Calculated properties

At the r2SCAN level, a (11-20) slab of ordered Ga₀.₅Al₀.₅Sb (#156) (11.0 Å thick) shows a VBM depth below vacuum of 5.06 eV.
At the PBEsol level, a (010) slab of NbO₅V (#8) (7.4 Å thick) shows a VBM depth below vacuum of 6.96 eV.
According to HSE06, a free-standing 2D crystal of In₂Sb₂Se₅Te (remark: doubtful) has a VBM depth below vacuum of 5.62 eV.
At the PBE level, a (100) slab of Br₄F₂Mg₃ (#139) (15.7 Å thick) shows a VBM depth below vacuum of 7.33 eV.
According to PBEsol, the (11-20) surface of AlBN2 (P3m1) (8.6 Å film) has a VBM depth below vacuum of 5.16 eV.
At the r2SCAN level, a (111) slab of vacancy-ordered double perovskite cesium hexaiodotellurate (13.4 Å thick) shows a VBM depth below vacuum of 5.99 eV.
At the PBEsol level, the (100) surface of BeZnSnGeP4 (I-4) (10.8 Å film) shows a VBM depth below vacuum of 4.90 eV.
At the HSE06 level, a free-standing 2D crystal of BrINi (remark: doubtful) shows a VBM depth below vacuum of 6.03 eV.
According to LDA, a (11-20) slab of ordered CdS₀.₅Te₀.₅ (#160) (8.9 Å thick) has a VBM depth below vacuum of 5.65 eV.
At the HSE06@PBE level, a free-standing 2D crystal of Hf₂Se₆Zr (#148) (1 ML) shows a VBM depth below vacuum of 5.92 eV.
At the PBEsol+D3(BJ) level, a (110) slab of LaOS (#64) (8.1 Å thick) shows a VBM depth below vacuum of 3.57 eV.
According to vdW-DF-C09, a (110) slab of zinc-blende indium(III) antimonide (#216) (6.9 Å thick) has a VBM depth below vacuum of 4.50 eV. Experimentally, it has an ionisation energy of 4.77 eV (single crystal, (110) face, photoelectric threshold).
According to LDA, a free-standing 2D crystal of 2H-tin(IV) sulfide (#164) (1 ML) has a VBM depth below vacuum of 6.91 eV. Experiment gives SnS2 (P-3m1) an ionisation energy of 6.44 eV (single crystal, 300 K, slight surface contamination, possible band bending, XPS).
According to HSE06@PBE, a (11-20) slab of NaSbTe₂ (#156) (7.8 Å thick) (remark: doubtful: the cells may differ in a second way, such as a distortion that only some of them made, so their differences needn't come from the stated change) has a VBM depth below vacuum of 5.42 eV.
According to HSE06@PBE, a (010) slab of ordered Sn₀.₅Si₀.₅O₂ (#65) (6.5 Å thick) has a VBM depth below vacuum of 8.89 eV.
According to LDA, a sheet of Sn3PtSe8 (C2/m) (1 layer) has a VBM depth below vacuum of 5.99 eV.
According to PBEsol, the (110) surface of CsYHgSe3 (Cmcm) (8.1 Å film) has a VBM depth below vacuum of 5.27 eV.
At the PBEsol level, a free-standing 2D crystal of aluminum trichloride (at an in-plane biaxial strain of +1%) shows a VBM depth below vacuum of 7.93 eV.
According to PBE+D4, a (001) slab of AsCd (#61) (8.2 Å thick) has a VBM depth below vacuum of 4.45 eV.
At the optB88-vdW level, a (110) slab of half-Heusler GePtTi (12.5 Å thick) shows a VBM depth below vacuum of 4.55 eV.
According to PBEsol, a (010) slab of AgCl₃Li₂ (#71) (13.1 Å thick) has a VBM depth below vacuum of 5.64 eV.
At the PBE level, a (001) slab of magnesium metasilicate (#62) (4.8 Å thick) shows a VBM depth below vacuum of 6.01 eV.
According to PW91, the (11-20) surface of CuPt-ordered InAlP2 (R3m) (4.0 Å film) has a VBM depth below vacuum of 5.67 eV.
At the PBEsol level, Co on the Cr site (Co_Cr) in a sheet of Cl₃Cr₂F₃ (25% Co-doped) (remark: doubtful) shows a VBM depth below vacuum of 6.12 eV.
According to PBEsol, the (010) surface of Ca2SnO4 (Pbam) (14.5 Å film) has a VBM depth below vacuum of 5.12 eV.
According to PBEsol, a (11-20) slab of ordered Mg₀.₇₅Zn₀.₂₅O (#166) (4.5 Å thick) has a VBM depth below vacuum of 4.32 eV.
At the LDA level, the (11-20) surface of Y3C2Br (P-3m1) (7.2 Å film) shows a VBM depth below vacuum of 2.87 eV.
According to HSE06@PBE, a (100) slab of Cl₄H₂Mg₃ (#139) (14.6 Å thick) has a VBM depth below vacuum of 8.27 eV.
According to LDA, a free-standing 2D crystal of GaSeTeTl (#156) (thickness of 2 layers) (remark: doubtful) has a VBM depth below vacuum of 5.91 eV.
According to PBE, a (10-11) slab of alpha-aluminium oxide (#167) (7.9 Å thick) has a VBM depth below vacuum of 7.32 eV.
According to PBE, a (11-20) slab of ordered GaP₀.₅Sb₀.₅ (#156) (6.2 Å thick) has a VBM depth below vacuum of 5.01 eV.
At the LDA level, a sheet of BAs (P63/mmc) (2 layers) shows a VBM depth below vacuum of 5.08 eV.